When tin-119 Mössbauer spectra of Sn₂AgNaI₆ in R3, #146 is calculated with r²SCAN+rVV10, the mean IS (vs. CaSnO₃ or SnO₂) is 3.99 mm/s.

We ran DFT-r2SCAN on tin-119 Mössbauer spectra of Sn₆Ni₆Ca in Immm, #71 and found that its mean IS (vs. CaSnO₃ or SnO₂) is 1.75 mm/s.

When tin-119 Mössbauer spectra of Sn₂Pd₂La in P4/nmm, #129 is calculated with DFT-r2SCAN, the mean IS (vs. CaSnO₃ or SnO₂) is 1.74 mm/s.

When the 119Sn Mössbauer spectrum of Sn6As2Te3S in C2/m is calculated with r²SCAN+rVV10, the mean IS (vs. CaSnO₃ or SnO₂) is 3.15 mm/s.

When tin-119 Mössbauer spectra of Sn₂NbTi₃N₂ in P3m1, #156 is calculated with DFT-r2SCAN, the mean IS (vs. CaSnO₃ or SnO₂) is 2.00 mm/s.

We ran DFT-r2SCAN on the 119Sn Mössbauer spectrum of BaSr2Sn3O9 in C2 and found that its mean IS (vs. CaSnO₃ or SnO₂) is 0.03 mm/s.

We ran DFT-r2SCAN on tin-119 Mössbauer spectra of Sn₃AuRh₄Sr₂ in P4̄m2, #115 and found that its mean IS (vs. CaSnO₃ or SnO₂) is 1.77 mm/s.

When tin-119 Mössbauer spectra of Sn₇Mn₄Tm₄ in I4/mmm, #139 is calculated with DFT-r2SCAN, the mean IS (vs. CaSnO₃ or SnO₂) is 1.88 mm/s.